Calculated properties

Within r2SCAN, a neutral V_Mg center (next to 10 Mg and 2 Zn) in intermetallic Mg14ZnGa (P-6m2) (simulation box of 48 atoms) (remark: doubtful) is found to have a density of states within about 0.4 eV of the Fermi energy of 0.331 states/eV per atom. S substituting for N (site 3 of 4) in HfTi5N6 (P4/mmm) (1 in 24) was studied in r2SCAN+rVV10, where its density of states within about 0.4 eV of the Fermi energy equals 0.402 states/eV per atom.